DFT results

Q: What does PBEsol on HSE06 geometries give for the Li(Zn)–Zn(Ga) pair in ZnGaInO4 (P2/m) (Ga and Zn ordered in rows, charge +1, spin 3/2, about C1 symmetry, nucleus: Zn with 4 O at 1.94 to 1.98 Å, 6.26 Å from the atom with the most spin)?
A: The ⁶⁷Zn quadrupolar coupling constant C_Q is -6.42 MHz and the Voronoi spin population of the atom is 0.042 electrons.

Q: What does rev-vdW-DF2 give for the reaction H2* → 2 H* on Al/Cu-terminated η2-CuAl(001) (axes b < c < a)?
A: The stretched H–H distance of the dissociating bond in the transition state is 0.97 Å, the magnitude of the imaginary frequency at the transition state in the rigid-slab approximation is 569 cm⁻¹, the Bader charge on the adsorbate in the transition state (net) is -0.63 e and the change in forward activation energy on including zero-point energy is -0.06 eV.